First-principles data

Ag2AlInO4 in C2/m was studied in DFT-LDA, where its electron effective mass equals 0.41 m_e.

Within TASK, trigonal Cu2TeF6 in No. 162 is found to have an electron effective mass of 0.62 m_e.

Within GGA-PBEsol, rhombohedral CdB2SiO6 in No. 148 is found to have an electron effective mass of 0.57 m_e.

Within r²SCAN, rhombohedral SrB2SiO6 in No. 148 is found to have an electron effective mass of 1.93 m_e.

Within r²SCAN, monoclinic RbCN is found to have an electron effective mass of 1.05 m_e.

Within r²SCAN, LiAg3TiSe4 in P-43m is found to have an electron effective mass of 1.75 m_e.

chalcopyrite zinc germanium dinitride was studied in DFT-LDA, where its electron effective mass equals 0.18 m_e.

Within GGA-PBEsol, CuAlO2 in Pna21 is found to have an electron effective mass of 0.64 m_e.